Cu(111) (clean surface), surface Cu atom (bonded to 9 Cu, and to Cl of the adsorbate; level with the adsorbate-free surface's top heavy atom; one of 6 alike) beside reacted GeCl2 (split into Ge (on Cu) and 2 × Cl (on Cu)), at a coverage of 1.14/nm² / r2SCAN ΔSCF on r2SCAN+rVV10 geometries (remark: its lab check passed, but had no case like this; other products may be lower) / core-level Cu 2p3/2 binding energy (from the Fermi level, calibrated to one measured line) 932.61 eV / core-level Cu 2p3/2 binding-energy shift (relative to the substrate's own line) -0.19 eV / initial-state part of the Cu 2p3/2 shift (relative to the substrate's own line) -0.38 eV / final-state (screening) part of the Cu 2p3/2 shift (relative to the substrate's own line) 0.19 eV